Simulation summary

We ran HSE06 on r2SCAN geometries on an In atom (with a share of the trapped electrons; neighbours O at 2.08, 2.09 and 2.20 Å; nearest metal In at 2.75 Å; 2.76 Å from the defect) at interstitial H (charge -1; as a hydroxyl; nearest metals Zn at 2.4 Å, Ga at 2.4 Å, Zn at 2.5 Å, In at 2.7 Å and In at 2.8 Å) in InGaZnO4 in the amorphous phase (remark: such values missed their lab check, which had only other elements; a learned potential made the glass; metals trap two of the electrons, and in HSE06 such forms are almost never as stable as charge +1; the sign means little, as η is near 1) and found that its ¹¹⁵In NMR quadrupolar coupling parameter C_Q is 324 MHz and its asymmetry parameter of the nuclear quadrupole interaction is 0.89.
When W vacancy in amorphous W2N (mean of the per-site values) is calculated with RPBE on r2SCAN geometries (remark: not checked against measurements; a learned potential made the glass; sites were chosen for an easy hop of the host's atom), the vacancy migration energy by exchange with an adjacent W atom is 1.60 eV.
We ran B3LYP-D4/C-PCM with no outer waters on aqueous-phase [MoO2(C2H2O4)(C2O4)(OH)]− (distorted octahedral, singlet, ligand bound by 3 carboxyl O, protonated at carboxyl O ×2; ligand, in any protonation state: oxalate) and found that its min. Mo–O bond length (ligand carboxyl O) is 2.044 Å, its longest bonded Mo–O(carboxy) distance is 2.556 Å, its shortest bond length from Mo to oxo is 1.692 Å, its longest bond length from Mo to oxo is 1.704 Å and its r(Mo-OH) is 1.946 Å.
We ran LDA on r2SCAN+rVV10 geometries on a substrate-free Hf0.5Zr0.5O2 film 6 cation layers thick, cut parallel to the (100) plane of the monoclinic P21/c crystal (interleaved Hf and Zr planes, top and bottom surfaces each with 4 H2O adsorbed per 27 Å² cell) (remark: not checked against measurements) and found that its formation energy relative to monoclinic P21/c bulk and gas-phase H2O at 0 K is -479.1 meV per cation.
We ran transition-state theory on r2SCAN+rVV10 on the reaction Ru(tmm)(CO)3 → Ru(tmm)(CO)2* + CO* (Ru(tmm)(CO)3 = tricarbonyl(trimethylenemethane)ruthenium) at a full inhibitor layer of trichloro(propyl)silane (bound by Si(nPr)Cl3 → SiC3H7Cl* + 2 Cl*; 1.3 per nm²) on clean Ru(0001) surface (at a gas pressure of 10 Pa, in a 1.57 nm² simulation cell) (remark: not checked against measurements; a higher saddle may lie on the way; the inhibitors move aside, over an unknown barrier; with estimated vibrations) and found that its log10(r_net / s⁻¹) per site at 150 °C, competing reactions neglected is 4.2, its log10(r_net / s⁻¹) per site at 250 °C, competing reactions neglected is 4.2 and its log10(r_net / s⁻¹) per site at 350 °C, competing reactions neglected is 4.1.
When the (101) surface of anatase (I41/amd) TiO2 (bare, lowest termination found) is calculated with r2SCAN+rVV10 (remark: not checked against measurements), the surface energy is 0.86 J/m².
When wurtzite GaN with Sc on 25% of the cation sites ((0001) film at -1% biaxial strain, one quasi-random Ga36Sc12N48 cell, uniform polarization reversal through the layered hexagonal structure) is calculated with r²SCAN, the P_s along c (ΔP/2) is 125.7 μC/cm².
We ran HSE06 on r2SCAN geometries on an O atom (bonded to 3 In; 2.81 Å from the defect) at an O vacancy holding one H (charge +1; as H on metal; the missing O was bonded to 3 In; nearest metals In at 2.0 Å, In at 2.3 Å, In at 2.4 Å, In at 3.1 Å and In at 3.6 Å) in amorphous In-Ga-Zn oxide (In:Ga:Zn = 10:1:1) (remark: such values missed their lab check; a learned potential made the glass) and found that its ¹⁷O NMR quadrupolar coupling parameter C_Q is 4.53 MHz.